Calculated properties

Calculations on the point defect Li_{i}[0] in trigonal TlGeVCl6 (No. 149) (27-atom cell) with PBEsol yield a M_tot per cell of 7 μ_B and a highest spin moment of any atom of 2.048 μ_B.

Calculations on the point defect N_{Ge} (site 2 of 2) in rhombohedral SnGe2Si9 (No. 146) (1 in 8) with r2SCAN yield a M_tot per cell of 1 μ_B and a highest spin moment of any atom of 0.265 μ_B.

With r2SCAN, we obtain for the point defect N_{O} (site 1 of 2) in rhombohedral CaNi4O8 (calcium nickel oxide) (No. 166) (1 in 16) a M_tot per cell of 3 μ_B and a highest spin moment of any atom of 1.633 μ_B.

With optPBE-vdW, we obtain for Cl substituting for O (2-fold site) in CuSiO3 (Pmma) (1 in 18) (remark: not the ground state; doubtful: the moment doesn't fit the electron count, so bands are partly filled on this k-mesh) a M_tot per cell of 3.523 μ_B and a highest spin moment of any atom of 0.570 μ_B.

With optB88-vdW, we obtain for the point defect Al_{i}[0] in rhombohedral Al7P2As3Sb2 (No. 160) (56-atom cell) (remark: doubtful) a M_tot per cell of 0.334 μ_B and a highest spin moment of any atom of 0.035 μ_B.

With MS-B86bl, we obtain for the point defect Ge_{Al} (site 3 of 4) in rhombohedral CdAl4As4S (No. 160) (1 in 16) (remark: doubtful: the moment doesn't fit the electron count, so bands are partly filled on this k-mesh) a M_tot per cell of 0.754 μ_B and a highest spin moment of any atom of 0.116 μ_B.

With HSE12s, we obtain for the point defect Mg_{Pt} in cubic intermetallic CoPt3 (No. 221) (1 in 24) (remark: doubtful) a M_tot per cell of 26.05 μ_B.

With PBEsol, we obtain for the point defect N_{O} (2-fold site) in trigonal CsFeS2O8 (No. 147) (4.17% N) (remark: not the ground state) a M_tot per cell of 14 μ_B and a highest spin moment of any atom of 3.941 μ_B.